At the optB88-vdW level, zinc-blende GaP (F-43m) shows a frequency of the highest optical mode at Γ in the computed cell of 349.6 cm^-1.